crystal & case & theory & remark & result \\
\hline
Si on Ga's site with added H near the interface of Si3N4 on the polar faces of GaN & distance from interface 1 0.8 Å, within GaN, (0001) Ga-face in contact with Si3N4 & HISS & one site in one model; its depth differs with its charge; not checked against measurements & defect passivation energy with a reservoir of H2 molecules and a mid-gap Fermi level in GaN (negative for an exothermic reaction) -0.91 eV \\
H-decorated N dangling bond at an Si–N–Si site close to the Si3N4-on-Si(001) interface & depth in Si = 0.6 Å, relative to interface 1 & HSE06 & one site in one model; a lower structure may be missing; this method missed its lab check & passivation reaction energy ΔEr (products minus reactants, H2 molecules as the atom reservoir, EF at mid-gap of Si) -1.54 eV \\
V_Se with an added H in the near-interface region of amorphous Al2O3 on a WSe2 monolayer & located in the single layer of WSe2, 1.6 Å off interface #1 & HISS & one site in one model; includes a wider rearrangement of the stack; the passivant doesn't stay bonded at the defect; the defect moves or rebonds away from this site; its depth differs with its charge; not checked against measurements & ΔE_pass vs. H2 molecules, Fermi level at the monolayer WSe2 midgap (exothermic < 0) -0.54 eV \\
near-interface H-decorated B_Si defect in the polar-face SiO2/4H-SiC stack & d = 3.7 Å into 4H-SiC, interface 1: SiO2/Si-face 4H-SiC(0001) & HSE06 & one site in one model; not checked against measurements & passivation energy (negative if exothermic) relative to molecular H2, for EF at the 4H-SiC mid-gap -0.52 eV \\
oxygen vacancy with incorporated hydrogen near the interface between amorphous Al2O3 and the amorphous SiO2 beneath it & 2.1 Å deep in a-Al2O3, measured from interface 1 & r2SCAN & one site in one model; an unsure charge correction; a lower structure may be missing; not checked against measurements & energy change on passivation, atoms exchanged with H2 molecules, Fermi level at midgap of amorphous Al2O3 (negative if exothermic) -0.33 eV \\
near-interface V_Ga-H defect at SiO2 on the polar faces of GaN & distance from interface 1 3.3 Å, within GaN, (0001) Ga-face in contact with SiO2 & HSE06 & one site in one model; not checked against measurements & defect passivation energy with a reservoir of H2 molecules and a mid-gap Fermi level in GaN (negative for an exothermic reaction) -2.71 eV \\
an O vacancy with added 2 H near the interface of orthorhombic Hf0.5Zr0.5O2(100) on amorphous SiO2 & 5.9 Å into the orthorhombic Hf0.5Zr0.5O2 from interface 1 & HISS & one site in one model; not checked against measurements & passivation reaction energy (negative if exothermic) exchanging atoms with H2 molecules, Fermi level at mid-gap of orthorhombic Hf0.5Zr0.5O2 -0.43 eV \\
O vacancy decorated with 2 H near the interface of Al2O3 on an Ga-terminated GaAs(001) substrate & 0.1 Å into the amorphous Al2O3 from interface 1, the upper cation-terminated (001) face of GaAs against Al2O3 & r2SCAN & one site in one model; includes a wider rearrangement of the stack; a lower structure may be missing; not checked against measurements & defect passivation energy with a reservoir of H2 molecules and a mid-gap Fermi level in GaAs (negative for an exothermic reaction) 0.82 eV \\
C_O + H near the interface of amorphous Al2O3 on amorphous InGa3Zn2O8 & 1.0 Å deep in a-InGa3Zn2O8, measured from interface 1 & HISS & one site in one model; includes a wider rearrangement of the stack; an unsure charge correction; the passivant doesn't stay bonded at the defect; its depth differs with its charge; not checked against measurements & energy change on passivation, atoms exchanged with H2 molecules, Fermi level at midgap of amorphous InGa3Zn2O8 (negative if exothermic) -2.16 eV \\
V_As–H complex near the Al2O3/cation-terminated In0.5Ga0.5As(001) interface & 2.0 Å below interface 1 on the In0.5Ga0.5As side, top Al2O3/cation-terminated In0.5Ga0.5As(001) interface & HSE06 & one site in one model; includes a wider rearrangement of the stack; not checked against measurements & defect passivation energy with a reservoir of H2 molecules and a mid-gap Fermi level in In0.5Ga0.5As (negative for an exothermic reaction) 0.19 eV \\
oxygen-vacancy–hydrogen complex near the interface of HfO2-capped GaN(0001) & a-HfO2/GaN(0001) Ga-face, interface 1, 0.8 Å into the a-HfO2 & r2SCAN & one site in one model; includes a wider rearrangement of the stack; a lower structure may be missing; not checked against measurements & defect passivation energy with a reservoir of H2 molecules and a mid-gap Fermi level in GaN (negative for an exothermic reaction) -1.08 eV \\
Mg on Ga's site with added H near the interface of pseudomorphic Al0.25Ga0.75N on GaN(0001) & 4.0 Å into the Al0.25Ga0.75N from interface 1, the Ga face, (0001), of GaN against Al0.25Ga0.75N & HSE06 & one site in one model; not checked against measurements & defect passivation energy with a reservoir of H2 molecules and a mid-gap Fermi level in GaN (negative for an exothermic reaction) -0.08 eV \\
O dangling bond (backed by one Si) with added H near the interface of amorphous SiO2 on monolayer MoS2 & 1.5 Å deep in a-SiO2, measured from interface 1 & r²SCAN+rVV10 & one site in one model; a lower structure may be missing; the same calculation in HSE06 missed its lab check & ΔE_pass vs. H2 molecules, Fermi level at the monolayer MoS2 midgap (exothermic < 0) -1.93 eV \\
complex of one nitrogen vacancy and 2 hydrogen atoms near the interface of Si2N2O on Si(001) & depth in Si = 0.2 Å, relative to interface 1 & HSE06 & one site in one model; the defect moves or rebonds away from this site; the passivant doesn't stay bonded at the defect; not checked against measurements & passivation reaction energy ΔEr (products minus reactants, H2 molecules as the atom reservoir, EF at mid-gap of Si) -0.63 eV \\
H-decorated N_Ge near the (001) Ge–GeO2 interface & depth in Ge = 4.0 Å, relative to interface 1 & HISS & one site in one model; not checked against measurements & passivation reaction energy ΔEr (products minus reactants, H2 molecules as the atom reservoir, EF at mid-gap of Ge) -0.73 eV \\
oxygen vacancy with added hydrogen near the interface between Si4O5N2 and (001) silicon & 1.5 Å deep in a-Si4O5N2, measured from interface 1 & r2SCAN & one site in one model; the passivant doesn't stay bonded at the defect; not checked against measurements & passivation reaction energy ΔEr (products minus reactants, H2 molecules as the atom reservoir, EF at mid-gap of Si) 0.42 eV \\
oxygen vacancy with incorporated hydrogen near the interface between amorphous HfO2 and the amorphous SiO2 beneath it & 2.0 Å deep in a-HfO2, measured from interface 1 & r2SCAN & one site in one model; the defect moves or rebonds away from this site; a lower structure may be missing; not checked against measurements & energy change on passivation, atoms exchanged with H2 molecules, Fermi level at midgap of amorphous HfO2 (negative if exothermic) -0.21 eV \\
Al on Ga's site with added H near the interface of amorphous Al2O3 on β-Ga2O3(-201) & 0.5 Å into the β-Ga2O3 from interface 1 & HSE06 & one site in one model; not checked against measurements & passivation reaction energy (negative if exothermic) exchanging atoms with H2 molecules (Fermi level at mid-gap of β-Ga2O3) -1.15 eV \\